With DFT (PBEsol), we obtain for AuCu4In (F-43m, #216) (remark: without LO-TO splitting) a top zone-centre optical mode of 322 cm-1. With PET-OMat-S (machine-learned potential), we obtain for Sc2ZnO4 (R3m) (remark: without LO-TO splitting) a top zone-centre optical mode of 637 cm-1. Calculations on YWF6 (Fm-3m, #225) with SevenNet-0 (machine-learned potential) (remark: without LO-TO splitting) yield a top zone-centre optical mode of 618 cm-1. With vdW-DF-cx, we obtain for Rb2AuBr (Fm-3m, #225) (on the lattice of Cs2AuBr) (remark: without LO-TO splitting) a top zone-centre optical mode of 70 cm-1. Calculations on Ta3In (P4/mmm) with DFT (PBEsol) (remark: without LO-TO splitting) yield a top zone-centre optical mode of 184 cm-1. With HISS, we obtain for RhSn (P63/mmc) (remark: without LO-TO splitting) a top zone-centre optical mode of 222 cm-1. Calculations on Sc4AsP2Te (Cmmm, #65) with MACE-MPA-0 (machine-learned potential) (remark: without LO-TO splitting) yield a top zone-centre optical mode of 273 cm-1. Calculations on Mo3N (P6322, #182) with r2SCAN meta-GGA (remark: without LO-TO splitting) yield a top zone-centre optical mode of 593 cm-1. Calculations on Cd2Zn3S2Te3 (R3m, #160) (+2.4% biaxial strain in the (0001) plane) with r2SCAN meta-GGA (remark: without LO-TO splitting) yield a top zone-centre optical mode of 308 cm-1. Calculations on Zn2Pb2Bi3As (C2, #5) with r2SCAN meta-GGA (remark: without LO-TO splitting) yield a top zone-centre optical mode of 229 cm-1. With SevenNet-0 (machine-learned potential), we obtain for Y2ZnTiO6 (R-3, #148) (remark: without LO-TO splitting) a top zone-centre optical mode of 688 cm-1. With PET-OMat-S (machine-learned potential), we obtain for CdGeAsSb (Cc) (+2% biaxial strain in the (100) plane, other dimensions held) (remark: without LO-TO splitting) a top zone-centre optical mode of 221 cm-1. With DFT (PBEsol), we obtain for Y2RuNi3 (R-3m, #166) (remark: without LO-TO splitting) a top zone-centre optical mode of 268 cm-1. With PET-MAD-S 1.6 (machine-learned potential), we obtain for PtRh2Zn (Cmmm) (remark: without LO-TO splitting) a top zone-centre optical mode of 246 cm-1. With vdW-DF3-opt2, we obtain for HfTaF6 (Fm-3m, #225) (remark: doubtful: a missing or small moment may come from starting with too little spin, or none; without LO-TO splitting) a top zone-centre optical mode of 535 cm-1. With HISS, we obtain for WRu2Zn (Fm-3m, #225) (at 10 GPa) (remark: without LO-TO splitting) a top zone-centre optical mode of 287 cm-1.